Computed values

| Compound | Space group | System | Method | Remark | Result |
|---|---|---|---|---|---|
| rhombohedral Al4C3 | - | ε_biax = +3% in the (0001) plane | WC | - | energy relative to the unstrained cell 26.07 meV/atom; mean in-plane stress, positive in tension 11.19 GPa |
| zincblende ZnS | F-43m | +2.4% [111] uniaxial strain, lateral dimensions fixed | Stillinger-Weber (force field) | - | energy relative to the unstrained cell 3.541 meV/atom; uniaxial stress, positive in tension 2.348 GPa |
| CuAl5Ir | P-6m2 | ε_biax = +1.5% in the (0001) plane | PBE | doubtful | energy relative to the unstrained cell 2.782 meV/atom |
| PbCs4Cl6 | R-3c | ε_biax = -1.6% in the (11-20) plane | PET-OMAD-S (machine-learned potential) | - | energy relative to the unstrained cell 1.553 meV/atom; mean in-plane stress, positive in tension -0.430 GPa |
| SnSi3 | P-4m2 | +3.6% [001]/[100] shear strain | PBEsol | - | energy relative to the unstrained cell 5.140 meV/atom; shear stress 2.026 GPa |
| HgZnSe2 | P3m1 | +1% biaxial strain in the (0001) plane, other dimensions held | Stillinger-Weber (force field) | - | energy relative to the unstrained cell 2.276 meV/atom; mean in-plane stress, positive in tension 1.423 GPa |
| w-BN | - | [0001] axis strained uniaxially by +3% | PBEsol | - | energy relative to the unstrained cell 15.74 meV/atom; uniaxial stress, positive in tension 28.05 GPa |
| theta-Ga2Cu | - | under biaxial strain of -2.25% in the (001) plane, other dimensions fixed | MACE-MPA-0 (machine-learned potential) | - | energy relative to the unstrained cell 8.399 meV/atom; mean in-plane stress, positive in tension -4.082 GPa |
| Al4Se3S | P3m1 | -0.5% uniaxial strain along [11-20] | PET-OMAD-S+D3(BJ) (machine-learned potential) | - | energy relative to the unstrained cell 0.165 meV/atom; uniaxial stress, positive in tension -0.448 GPa |
| Zn2Cd3MgTe6 | P3m1 | under biaxial strain of +2% in the (0001) plane, other dimensions fixed | SevenNet-l3i5+D3(BJ) (machine-learned potential) | - | energy relative to the unstrained cell 7.056 meV/atom; mean in-plane stress, positive in tension 1.671 GPa |
| Mg2SnSiO6 | R3 | -3% uniaxial strain along [0001] | rigid-ion Morse (force field) | - | energy relative to the unstrained cell 6.744 meV/atom; uniaxial stress, positive in tension -7.009 GPa |
| Co7Ta6 | R-3m | +4.5% [11-20]/[1-100] shear strain | MACE-MPA-0 (machine-learned potential) | - | energy relative to the unstrained cell 7.077 meV/atom; shear stress 3.692 GPa |
| Pb2SSe | C2/m | +1% biaxial strain in the (001) plane | r²SCAN | - | energy relative to the unstrained cell 1.720 meV/atom; mean in-plane stress, positive in tension 1.005 GPa |
| Ga6P4SbAs | Pm | ε_biax = -3.6% in the (001) plane | GFN1-xTB (tight binding) | - | energy relative to the unstrained cell 28.88 meV/atom; mean in-plane stress, positive in tension -5.754 GPa |
| InPt5P | P4/mmm | ε_biax = +0.5% in the (110) plane | PET-MAD-S 1.6 (machine-learned potential) | - | energy relative to the unstrained cell 0.748 meV/atom; mean in-plane stress, positive in tension 1.592 GPa |
| In5P2Sb3 | Imm2 | [010] axis strained uniaxially by -1% | LDA | - | energy relative to the unstrained cell 0.685 meV/atom; uniaxial stress, positive in tension -0.734 GPa |
| Sn8CuPd | C222 | [100] axis strained uniaxially by -1.2% | PBE | doubtful | energy relative to the unstrained cell 0.499 meV/atom |
| Ni3Li3TeO8 | R-3m | ε_biax = -1.6% in the (0001) plane | SevenNet-0 (machine-learned potential) | - | energy relative to the unstrained cell 3.617 meV/atom; mean in-plane stress, positive in tension -3.651 GPa |
| SiGe | Pnma | [010] axis strained uniaxially by +1% | PBE | - | energy relative to the unstrained cell 0.984 meV/atom; uniaxial stress, positive in tension 1.426 GPa |
| PdTe2 | P-3m1 | ε_biax = -0.8% in the (0001) plane | MACE-MPA-0 (machine-learned potential) | - | energy relative to the unstrained cell 1.007 meV/atom; mean in-plane stress, positive in tension -0.800 GPa |
| SnSi5 | P3m1 | under biaxial strain of +1% in the (0001) plane, other dimensions fixed | LDA | - | energy relative to the unstrained cell 2.495 meV/atom; mean in-plane stress, positive in tension 1.917 GPa |
| Mn2P2O7 | P21/c | ε_biax = +0.8% in the (001) plane | MACE-MPA-0 (machine-learned potential) | not the ground state | energy relative to the unstrained cell 0.686 meV/atom; mean in-plane stress, positive in tension 1.152 GPa |
| rhombohedral B13C2 | - | ε_biax = +0.75% in the (10-10) plane | MACE-MPA-0 (machine-learned potential) | - | energy relative to the unstrained cell 0.954 meV/atom; mean in-plane stress, positive in tension 2.737 GPa |
| Th2SbN2 | I4/mmm | under biaxial strain of -3% in the (001) plane, other dimensions fixed | CHGNet 0.3.0 (machine-learned potential) | - | energy relative to the unstrained cell 22.13 meV/atom; mean in-plane stress, positive in tension -5.527 GPa |